First-principles data

crystal  system  theory  remark  result
the gas-phase ligand exchange Ni(CH2CHCH2)Cp + SiCl4 → NiCpCl + SiCl3CH2CHCH2  -  ωB97X-D3(BJ)  -  Ni–C bond distance (reacting bond, first reactant) 1.94 angstrom; Mayer bond index for the Ni-C bond that reacts in the first reactant 1.96; Hirshfeld charge of Ni in the first reactant 0.10 e; length of the silicon–chlorine bond that reacts in the second reactant 2.02 angstrom; Mayer bond order of the reacting Si-Cl bond in the second reactant 1.25; Hirshfeld charge of the silicon atom in the second reactant 0.34 e
the product complex of the gas-phase protolysis Ni(CH2CHCH2)Cp + CH3SH → Ni(CH2CHCH2)(CH3S) + CpH  singlet  ωB97X-D3(BJ)  -  length of the Ni–C bond that is cleaved in the reaction 2.16 angstrom; nickel-carbon bond order from Mayer analysis for the bond that the reaction breaks 0.84; length of the H–S bond that is cleaved in the reaction 4.89 angstrom; hydrogen-sulfur bond order from Mayer analysis for the bond that the reaction breaks 0.00; Ni-S bond distance (bond that forms during the reaction) 2.16 angstrom; Mayer bond order (MBO) of the Ni–S bond created during the reaction 0.90
intermediate of the gas-phase ligand exchange NiCp(NO) + AlH3 → NiH(NO) + AlH2Cp  on the singlet surface, new bonds made with the old ones still present  ωB97X-D3(BJ)  spin-contaminated  length of the Ni–C bond that is cleaved in the reaction 2.11 angstrom; nickel-carbon bond order from Mayer analysis for the bond that the reaction breaks 0.83; length of the Al–H bond that is cleaved in the reaction 1.69 angstrom; aluminum-hydrogen bond order from Mayer analysis for the bond that the reaction breaks 0.52; Ni-H bond distance (bond that forms during the reaction) 1.60 angstrom; Mayer bond order (MBO) of the Ni–H bond created during the reaction 0.46